Computed values

crystal; symmetry; theory; electron effective mass [m0]
Rb2CuAuBr6; I4/mmm; r²SCAN+rVV10; 0.28
CsH3PO3F; P2_1/c; r²SCAN+rVV10; 1.10
ErS2; P2_1/c; r²SCAN; 0.37
Sr2(C2HO4)2(C2O4)·2H2O; P2_1/c; r²SCAN+rVV10; 3.60
HfP2O6F2; P-3m1; r²SCAN+rVV10; 1.00
CsKCu2I4; I222; r²SCAN+rVV10; 2.10
K3LaAc2S6; C2/m; r²SCAN+rVV10; 0.64
Ag2Ni(BO3)2; C2/m; r²SCAN+U; 2.90
ordered In1.5Ga0.5F3; Fmmm; r²SCAN; 0.39
K2TlScCl6; R3; r²SCAN+rVV10; 3.60
KNaHfO3; C2/c; r²SCAN; 0.50
BaSrV4N8; P-31m; r²SCAN; 6.80
Cs4La3YS8; R-3m; r²SCAN+rVV10; 0.61
Cs3AuTe2; R-3c; r²SCAN+rVV10; 0.38
CaCd5Cl12; C2/m; r²SCAN+rVV10; 0.42
Tl3BrCl2; Immm; r²SCAN+rVV10; 0.35
WMo2Te2Se4; P3m1; r²SCAN+rVV10; 0.74
RbAg2TeCl8; P-1; r²SCAN+rVV10; 3.60
K4LaPu3O12; I4/mmm; r²SCAN; 6.40
Pr4N2Se3; C2/c; r²SCAN; 0.86
thallium tetrachlorozincate (Tl2ZnCl4); P2_1/m; r²SCAN+rVV10; 0.58
GdY2N3; P-3m1; r²SCAN; 0.17
Fr2LiTlBr6; Fm-3m; r²SCAN+rVV10; 0.31
PbCdF4; P4/mmm; r²SCAN; 0.50
HfTiCo2Bi2; Pm; r²SCAN; 1.70
Li3BN2; P42/mnm; r²SCAN; 0.75
PdC10N2H10Cl2; P-1; r²SCAN+rVV10; 8.30
Hg2SiSe4; I-4; r²SCAN+rVV10; 0.15
Li3TlZn4F12; Im-3; r²SCAN; 2.80
C8H18N10S2; P-1; r²SCAN+rVV10; 5.20
BiScMoO6; P-31c; r²SCAN; 0.78
RbY(SeO4)2; P-3m1; r²SCAN; 0.60